Calculated properties

Within G0W0 from r2SCAN, orthorhombic distrontium silicide (start: r²SCAN) is found to have a minimum direct G0W0 band gap (r2SCAN starting point) of 0.93 eV and a ΔEg (direct minus fundamental, G0W0 from r²SCAN) of 0.00 eV.
Within G0W0 from r2SCAN, O8SnSr6 (#225) (start: r²SCAN) is found to have a minimum direct G0W0 band gap (r2SCAN starting point) of 4.68 eV and a ΔEg (direct minus fundamental, G0W0 from r²SCAN) of 0.06 eV.